crystal; system; functional; remark; solution energy (taking up rutile SnO2 and giving off monoclinic ZrO2) [eV per Sn]; change on doping in the vacuum-level step (face near the dopants minus far face) [eV]
vacuum-separated ZrO₂ (100) slab containing 6 cation planes and constructed from the non-centrosymmetric orthorhombic structure (space group Pca2_1); c-polar, clean 1×2 slab cell, 1 Sn substituting Zr per 51 Å² cell, dopants in the top cation layer; r²SCAN+rVV10; "not checked against measurements; the doped film is only metastable"; -0.020; -0.10